DFT results

compound	space group	system	functional	remark	electron work function [eV]
WMo2S3Te3	Cm	two-dimensional crystal, N = 2 layers	r2SCAN+rVV10	doubtful	6.0
intermetallic TiW3	Immm	(010) facet, 6.6 Å thin film	PBEsol	-	4.8
copper tin telluride Cu2SnTe3	Imm2	(010) facet, 6.4 Å thin film	LDA	-	4.9
strontium platinum zinc germanide SrPt2ZnGe	-	(100)-cut slab, thickness: approx. 9 Å, indexing: ordered cell, substitution: Ni for outermost Pt	r2SCAN	-	3.5
hafnium iridium silicide Hf2IrSi2	Immm	(100) facet, 7.5 Å thin film	r2SCAN+SOC	-	4.4
intermetallic BaLa2Co	P-3m1	(11-20) facet, 10.1 Å thin film	r2SCAN	-	2.6
intermetallic Y4CoPd	C2/c	(001) facet, 10.2 Å thin film	r2SCAN	-	3.0
intermetallic Ca9In4	I4/m	(101) facet, 14.7 Å thin film	HSE06	-	2.6
intermetallic Y3RhGa3Sn2	-	(10-10)-cut slab, thickness: approx. 12 Å, indexing: ordered cell, substitution: Pb for outermost Sn	HSE06	-	3.4
intermetallic LaAuCu2	R3m	(11-20) facet, 8.6 Å thin film	PBEsol	-	3.8
intermetallic Sc6Zn5Sn	Cmmm	(010) facet, 21.3 Å thin film	HSE06	-	3.8
palladium nickel telluride Pd2NiTe2	Ibam	(010) facet, 11.3 Å thin film	PBEsol	-	4.5